LuAcS3 (Pnma) / HSE06 / calculated band gap: 1.49 eV
ordered Sr0.5Ca0.5AgP (Pnnm) / HSE06 / calculated band gap: 0.77 eV
K2CuVS4 (Fddd) / DD-r2SCANH with spin-orbit coupling / calculated band gap: 2.87 eV
AgGaB4S8 (P-4) / r²SCAN / calculated band gap: 0.63 eV
SiB5C (C2/m) / GGA-PBE / calculated band gap: 2.47 eV
K2NiO2 (I4/mmm) / HSE06 / calculated band gap: 3.96 eV
CsRhF4 (I4/mcm) / HSE06 / calculated band gap: 2.55 eV
Lu2B4O8(C2O4) (P-1) / HSE06 / calculated band gap: 5.03 eV
Cs3LaF6 (R-3) / r²SCAN / calculated band gap: 6.61 eV
CaLu2Ag2S5 (Cm) / HSE06 / calculated band gap: 2.47 eV
Rb2MgHgF6 (P4/mmm) / r²SCAN / calculated band gap: 2.82 eV
Cr2VO6 (Pna21) / r2SCANh / calculated band gap: 0.56 eV
SrTa2O6 (P-31m) / HSE06 / calculated band gap: 6.10 eV; vs measured: SrTa2O6 (orthorhombic, Pnma): band gap 4.4 eV
CuZrF6 (P-1) / r²SCAN / calculated band gap: 1.20 eV
Nb2S9 (C2) / HSEsol / calculated band gap: 2.14 eV
NbSeSCl2 (P-1) / HSE06 / calculated band gap: 2.09 eV
ordered RbHg0.5Zn0.5F3 (Fm-3m) / DD-r2SCANH with spin-orbit coupling / calculated band gap: 6.36 eV
CdAlCl4 (P-3) / r2SCAN+rVV10 / calculated band gap: 3.25 eV
NaAg(CN)2 (C2/m) / r²SCAN / calculated band gap: 2.82 eV
Fr4TlIBr4 (P4mm) / HSE06 / calculated band gap: 3.16 eV
AgBI4 (I222) / HSE06 / calculated band gap: 3.16 eV
MnSn2F6 (P21/c) / GGA-PBEsol / calculated band gap: 1.87 eV
KNa2Cu3P2 (R-3m) / HSEsol / calculated band gap: 1.26 eV
Li2ZnGeSe4 (I-4) / HSE06 / calculated band gap: 2.86 eV; vs measured: Li2ZnGeSe4 (monoclinic, Pc): band gap 2.5 eV (approximate value)